Computed values

Compound; Symmetry; Case; Theory; Remark; Result; lab value
InGaO3 (0001) surface; R-3, no. 148; 9.5 Å thick film; GGA-PBE; -; surface energy 1.0 J/m²; -
SrHfRu2Si2; P4mm; neutral Si-on-Ru antisite, 24-atom cell, from the pure elements; PET-OMAD-S (machine-learned potential); -; defect formation energy 1.3 eV; -
tetragonal SiS2; I-42d; neutral Si-on-S antisite, 24-atom cell, Si-rich; PBEsol+D3; doubtful: it includes the strain energy of another functional's geometry; defect formation energy 2.3 eV; -
ilmenite-type MnGeO3; -; Bi at the Ge position (Bi_Ge), 1 out of 8; GGA-PBEsol; -; substitution energy 2.8 eV; -
wurtzite InN; P63mc; (10-10) surface, 6.1 Å film; r²SCAN; -; "mean distance to the nearest neighbour 2.072 Å; distance between the film's outermost nuclei 4.122 Å; shortest distance between two atoms 2.049 Å"; -
Y2Cl3 (010) surface; C2/m, no. 12; 3.8 Å thick film; GGA-PBE; -; electron affinity 2.8 eV; -
InGaAlN3; P2_1, no. 4; -; PBE+D3; -; mean electron mass 0.20 electron masses; -
SiC; Imm2; -; DFT-LDA; -; "density 2.997 g/cm³; mean distance to the nearest neighbour 1.732 Å; lattice constant a 3.053 Å; lattice constant b 5.622 Å; lattice constant c 5.178 Å; mean distance from Si to its 4 nearest neighbours 2.007 Å"; SiC (phase not stated): density 3.17 g/cm³ (298 K, synthetic)
zincblende HgSe; F-43m, no. 216; neutral antisite Hg on the Se sublattice (Hg_Se), 32-atom supercell, Hg-rich conditions; optB88-vdW; -; defect formation energy 1.4 eV; -
Li2HfVO4; P4/mmm, no. 123; -; PET-OMat-S (machine-learned potential); -; "elastic constant C44 90.81 GPa; Poisson's ratio (Hill average) 0.254"; -
ordered Mg0.5Zn0.5Cl2; P2/m, no. 10; 2D slab, 2-layer slab; PBE+D3(BJ); -; mean electron mass 0.45 electron masses; -
WSSe; P-3m1, no. 164; 2D slab, 3-layer slab; PBE+D3(BJ); doubtful; electron affinity 4.3 eV; -
hcp Ag; P63/mmc; (0001) surface, 4.7 Å film; DFT-LDA; -; work function 5.0 eV; Ag (Fm-3m): work function 4.7 eV (photoelectric)
C; -; P substituting for C in a sheet, 1 in 32; GGA-PBEsol; -; ionization potential 4.4 eV; -
ceria (CeO2); Fm-3m, no. 225; neutral Cu interstitial (Cu_i), cell size N_atoms = 24; GGA-PBEsol; -; largest shift of a host atom 0.064 Å; -
ordered Si1.25Ge1.75N4; P1, no. 1; -; SevenNet-0 (machine-learned potential); -; energy of formation -0.5 eV per atom; -